Calculated properties

formula, symmetry, system, method, remark, ionization potential [eV], observed
Na2HfI6, "R-3, #148", "2D sheet, 3 layers", mBEEF, -, 7.0, -
MgCd2ZnSe4 (11-20), "P3m1, #156", 6.3 Å film, r2SCAN+D3(BJ), -, 6.2, -
Sr3V2O8 (100), "C2, #5", 13.1 Å film, DFT-PBEsol, -, 5.7, -
In4AlN5 (100), "I-4m2, #119", 5.1 Å film, DFT (r2SCAN), "doubtful: the cells may differ in a second way, such as a distortion that only some of them made, so their differences needn't come from the stated change", 5.1, -
CuBSSe (010), "Cc, #9", 3.6 Å film, DFT-PBEsol, -, 5.6, -
PbB2O3F2, P31m, "sheet, 1 layer", HSEsol, doubtful, 12.2, -
Rb2VCl3F (100), "Immm, #71", 4.2 Å film, AM05, not the ground state, 2.4, -
Sb2Se3, -, "S substituting for Se (site 1 of 2) in a sheet, 1 in 18", hybrid DFT (HSE06), doubtful: the result may have an error that comes from the set-up or the analysis, 5.4, -
WTe2, P-6m2, "sheet, 2 layers", GAM, -, 4.4, -
AcOH (110), "F-43m, #216", 4.1 Å film, DFT (r2SCAN), -, 4.4, -
As2S2Se, -, sheet, mBEEF, -, 6.2, -
α-TeVO4 (001), -, 6.0 Å film, r2SCAN+rVV10, -, 5.2, -
InAlSb2 (100), "P-4m2, #115", 11.2 Å film, DFT-PBEsol, -, 4.6, -
LaScAgGa (110), "F-43m, #216", 5.1 Å film, DFT (r2SCAN), -, 2.8, -
Cs2TiF4Cl2 (010), "C2/m, #12", 6.9 Å film, HISS+SOC, -, 8.6, -
B4P3As (11-20), "P3m1, #156", 8.1 Å film, DFT (r2SCAN), -, 5.7, -
KMnO4, Pnma, "(001) surface, 11.1 Å film", vdW-DF3-opt1, -, 7.7, -
Bi2AsS2 (010), "C2/m, #12", 8.1 Å film, DFT (r2SCAN), -, 5.2, -
Ga2AsBi (110), "I-42d, #122", 14.9 Å film, HSE12s+SOC, -, 4.5, -
MgTiO3, P-1, "(100) surface, 10.0 Å film", DFT (r2SCAN), -, 5.8, -
GeO2 (010), "Pna21, #33", 10.8 Å film, hybrid DFT (HSE06), -, 9.1, -
LaO2 (010), "C2/m, #12", 10.2 Å film, hybrid DFT (HSE06), -, 4.5, -
CaAl2Te4, I422, "(100) surface, 8.0 Å film", mTASK, -, 6.1, -
ZB InP (110), -, 14.5 Å film, DFT-PBEsol, -, 5.2, "ionisation energy 5.68 eV (single crystal, (110) face, photoelectric threshold)"
Nb2Te3 (010), "P21/m, #11", 3.6 Å film, hybrid DFT (HSE06), doubtful: this k-mesh is coarse for a metal, 4.9, -
NaHgPS4 (100), "I-4, #82", 9.5 Å film, DFT (LDA), "doubtful: the cells may differ in a second way, such as a distortion that only some of them made, so their differences needn't come from the stated change", 5.6, -
Ni2PtF8, -, "(001) film, about 8 Å thick (on the ordered crystal's own axes), with Br for the outermost F", DFT (r2SCAN), -, 6.5, -
CdZnS2 (010), "Pna21, #33", 11.9 Å film, DFT-PBEsol, -, 6.1, -
In3Al2P3As2 (100), "Imm2, #44", 4.1 Å film, hybrid DFT (HSE06), -, 5.6, -
Hf3Se4Te2, C2/m, "sheet, 1 layer", optB88-vdW, -, 5.2, -
TlMnCl3, Pnma, "(010) surface, 3.8 Å film", DFT (r2SCAN), -, 6.5, -
Si7C (100), "I-42m, #121", 12.9 Å film, r2SCAN+rVV10, -, 4.9, -